First-principles data

ordered Hf₀.₅Zr₀.₅O₂ (space group No. 7), magnesium–yttrium complex (Mg_{Hf}–Y_{Zr}), atomically ordered alloy, global-minimum geometry for each charge state q by HSE (remark: not checked against measurements) => hydrostatic strain-induced shift in formation energy for charge state q = -1 at ΔV/V = -1.5%, with EF at the valence band maximum 145 meV, hydrostatic strain-induced shift in formation energy for charge state q = -1 at ΔV/V = +1.5%, with EF at the valence band maximum -158 meV, strain-induced shift in formation energy under -2% in-plane biaxial strain on (001), q = -1, EF = E_VBM 189 meV, strain-induced shift in formation energy under +2% in-plane biaxial strain on (001), q = -1, EF = E_VBM -317 meV, change in defect formation energy at -1% strain under uniaxial stress along [100], charge state -1, Fermi level at the VBM -15 meV, change in defect formation energy at +1% strain under uniaxial stress along [100], charge state -1, Fermi level at the VBM 1 meV